When the Au<sub>Mg</sub> defect in tetragonal MgF<sub>2</sub> is calculated with r2SCAN (remark: the spin is unsure), the local magnetic moment on the Au atom in charge state +1, within its PAW sphere is 1.15 Bohr magnetons and the local magnetic moment on the Au atom in charge state 0, within its PAW sphere is 0.69 Bohr magnetons.